DFT results

Compound & Space group & Theory & Result \\
\hline
Cs5AuSe2 & Cm & HSE & computed band gap 2.28 eV \\
Fe$_{2}$Ge$_{3}$As$_{3}$ & C2 & r²SCAN & largest atomic moment 2.93 μB; magnetisation 0.00 T; lead of parallel spins over the best other order -118 meV per magnetic atom \\